First-principles data

Formula & Symmetry & Theory & Permittivity at 633 nm (ε1) & Permittivity at 633 nm (ε2) \\
\hline
HfPd12Al3 & P4/mmm & DFT-r2SCAN & 5.3 & 36 \\
Y4RuAu & C2/c, monoclinic & DFT-r2SCAN & -0.89 & 14 \\
MgAg2Au6 & C2/m, monoclinic & DFT-r2SCAN & -16 & 5.4 \\
Zr6RhP2 & P-62m, hexagonal & DFT-r2SCAN & -1.8 & 23 \\
VFe3Ni4 & I4/mmm & DFT-r2SCAN & -7.6 & 45 \\
Pd2Al13 & P-1, triclinic & DFT-r2SCAN & -29 & 29 \\
Ca2In5Sn5 & P-1, triclinic & DFT-r2SCAN & -22 & 23 \\
SrCoNi & Imma, orthorhombic & DFT-r2SCAN & -4.3 & 20 \\
Sc3RuPd2Ge3 & Amm2, orthorhombic & DFT-r2SCAN & 4.8 & 18 \\
Mg2Co3Ga & P63/mmc & DFT-r2SCAN & -5.3 & 14 \\
CuSn & Pnma, orthorhombic & DFT-r2SCAN & -17 & 29 \\
Mg5Rh2 & R-3m, rhombohedral & DFT-r2SCAN & -6.4 & 15 \\
La5Ge2C2 & Pbam, orthorhombic & DFT-r2SCAN & 5.7 & 20 \\
ErIrGe & Pnma & DFT-r2SCAN & 6.1 & 13 \\
LaTi2Ir2 & I4/mmm, tetragonal & DFT-r2SCAN & 0.03 & 21 \\
Pd3AuBi & P2_1/m, monoclinic & DFT-r2SCAN & -6.8 & 20 \\
HfGa4Al & P2_1/m, monoclinic & DFT-r2SCAN & -5.6 & 42 \\
Ba3YSe4 & Cmmm, orthorhombic & r2SCAN+rVV10 & 3.1 & 0.27 \\
Cu2PdSi & I-4m2, tetragonal & DFT-r2SCAN & -5.0 & 10 \\
Y2Pd4CuAs3 & P-4m2, tetragonal & DFT-r2SCAN & -1.1 & 14 \\
Mn2VGa & P4/mmm, tetragonal & DFT-r2SCAN & 6.5 & 21 \\
NbMo2B4 & Immm, orthorhombic & DFT-r2SCAN & -15 & 21 \\
CoBe & Pm-3m & DFT-r2SCAN & -0.46 & 17 \\
La4PdIn12 & Im-3m, cubic & DFT-r2SCAN & -15 & 25 \\